Computed values

With LAK on r²SCAN geometries, we obtain for a Zn atom (bonded to 2 O; to 3 O without the defect; 1.39 Å from the defect) at an O vacancy holding one H (charge -1; as H on metal; the missing O was bonded to 3 In and 1 Ga; nearest metals Zn at 1.4 Å, In at 1.8 Å, In at 2.3 Å, Ga at 3.0 Å and Ga at 3.5 Å) in amorphous InGaZnO$_{4}$ with a low mass density of 5.53 g cm⁻³ (remark: such values missed their lab check; a learned potential made the glass; metals trap two of the electrons, and in HSE06 such forms are almost never as stable as charge +1; includes a lasting rearrangement of the glass) a ⁶⁷Zn quadrupole coupling C_Q (eQV_zz/h) of 31.1 MHz.
With DFT-r2SCAN, we obtain for an O atom (bonded to 2 In and 2 Zn; 2.99 Å from the defect) at an O vacancy (charge +2; the missing O was bonded to 3 In and 1 Zn; nearest metals Zn at 2.1 Å, In at 2.2 Å, In at 2.5 Å, In at 2.7 Å and Zn at 3.4 Å) in indium zinc oxide (amorphous, 1 In per 1 Zn) (remark: not checked against measurements; a learned potential made the glass; without the cell's charged background, about 0.2 eV higher per unit of positive charge; with the core hole its sign may differ) an initial-state O 1s binding energy relative to the average for oxygen in the defect-free film of 0.14 eV and an O 1s binding energy shift in the initial-state approximation, relative to the same atom without the defect of 0.27 eV.